At the B2GP-PLYP-D3(BJ)//ωB97X-D3(BJ) level, gaseous Ni(OH)(dmamp) (name: (1-dimethylamino-2-methyl-2-propoxo)(hydroxo)nickel) (remark: not checked against measurements; spin-contaminated) shows an adiabatic ionization energy of 8.44 eV.

At the G0W0@ωB97X-D3(BJ)//ωB97X-D3(BJ) level, gaseous Co(MeCp)(CO) (name: carbonyl(methylcyclopentadienyl)cobalt) (remark: not checked against measurements) shows a binding energy of occupied level 1 (counted from the highest, with levels of like energy grouped) of 7.5 eV, a binding energy of occupied level 2 (counted from the highest, with levels of like energy grouped) of 7.5 eV, a binding energy of occupied level 3 (counted from the highest, with levels of like energy grouped) of 7.8 eV, a binding energy of occupied level 4 (counted from the highest, with levels of like energy grouped) of 8.1 eV, a binding energy of occupied level 5 (counted from the highest, with levels of like energy grouped) of 8.2 eV and a binding energy of occupied level 6 (counted from the highest, with levels of like energy grouped) of 8.5 eV.

At the r²SCAN+rVV10 level, a lone In ad-atom directly on NiAl(110), with no layer in between shows a distance to the nearest Ni atom (at its lowest site) of 2.70 Å, a height above the clean surface's outermost atom (at its lowest site) of 2.19 Å, a Bader charge (at its lowest site) of 0.30 e and a magnitude of its Hirshfeld spin moment (at its lowest site) of 0.00 μB.

At the r²SCAN+rVV10 level, the reaction O-H* + Ti(NMe2)4 → O-Ti(NMe2)3* + HNMe2 (first ligand exchange) on Si(111), with one OH on each top Si atom (1.15 nm² supercell) (remark: its k-points omit Γ, so the gap may be too wide) shows a highest occupied level of the slab (before the step, relative to vacuum) of -4.56 eV, a lowest unoccupied level of the slab (before the step, relative to vacuum) of -3.25 eV, a highest occupied level of the slab (after the step, with any gaseous product gone, relative to vacuum) of -4.19 eV and a lowest unoccupied level of the slab (after the step, with any gaseous product gone, relative to vacuum) of -2.89 eV.

According to rev-vdW-DF2, Co(iPr-amd)2 adsorbed on Co/Si-terminated CoSi(100) precovered with 2.6 CH3 per nm² (1.56 nm² cell, iPr-amd: N,N'-diisopropylacetamidinate) (remark: this method missed its lab check on clean surfaces; a bond is so stretched that an adsorbate may be little more than its pieces) has an adsorption energy (negative if bound) of -3.28 eV.

According to r²SCAN with half a core hole, an O atom (neighbours Zn at 1.94 Å (which has 4 O), Zn at 1.96 Å (4 O), In at 2.09 Å (6 O), In at 2.29 Å (5 O)) in amorphous indium gallium zinc oxide with an atomic ratio of In:Ga:Zn = 3:1:1 (pristine, quenched model 6, 1 eV broadening, energies calibrated against the measured ZnO peak) (remark: not checked against measurements; a learned potential made the glass) has a peak cross-section of the O K-edge absorption (1st of 3 peaks) of 1.09 Mb, a peak cross-section of the O K-edge absorption (2nd of 3 peaks) of 0.87 Mb and a peak cross-section of the O K-edge absorption (3rd of 3 peaks) of 0.55 Mb.

According to optB86b-vdW on r²SCAN geometries, Ir migration by the vacancy mechanism in HfC (space group Fm-3m) (on Hf's site, paired with a vacancy of Hf) (remark: not checked against measurements) has a solute-vacancy binding energy (positive if they attract) of 1.34 eV.

At the rev-vdW-DF2 level, the band of the Hf-Cl stretch of Cl bonded to Hf (mixed with the La-O stretch of O bonded to Hf and two La; one mode per cell) at the reacting site after the step HfCl4 → HfCl3* + Cl* on bare hexagonal La2O3(0001) (1.2 nm² cell) (remark: not checked against measurements; other bonds also changed, which the equation doesn't show; the product may have lower forms) shows an infrared intensity (per cell, field normal to the surface) of 59 km/mol.